At the LDA level, CaRh3Ga2 [P6/mmm] shows a calculated band-gap energy of 0.00 eV. According to r2SCAN, tetragonal indium monotelluride has an energy at which optical absorption first reaches 10 per micrometre of 1.883 eV, a reflectivity at 589 nm of 42.82 %, a RI at 589 nm of 4.638, an extinction coefficient k at 589 nm of 0.810, a RI at 193 nm of 1.060 and an extinction coefficient k at 193 nm of 2.167. According to HSE06, HfRh4Zn2Si [P4/mmm] has a DOS within ~0.2 eV of E_F of 0.157 states/eV per atom, a VRH shear modulus G of 84.99 GPa, an aggregate Young's modulus Y (VRH) of 225.3 GPa, an elastic constant C11 of 324.9 GPa, an elastic constant C12 of 135.8 GPa and an elastic constant C13 of 184.7 GPa. According to HSE12s, Ti10TaNb [C2/m] has a calculated band-gap energy of 0.00 eV.